A surface W atom (bonded to O and 10 W, and to Si of the adsorbate; 1.1 Å below the adsorbate-free surface's top heavy atom) beside the adsorbed product of the step SiH3(NiPr2) → SiH3* + NiPr2* on W(110)-(2×1) with 0.5 ML of O in threefold hollow sites (coverage 0.88 per nm²) was studied in r2SCAN on r2SCAN+rVV10 geometries (remark: the product may have lower forms), where its Q_Bader of W (ground state) equals 0.36 e and its W Bader charge (core-hole state, incl. hole charge) equals -0.24 e.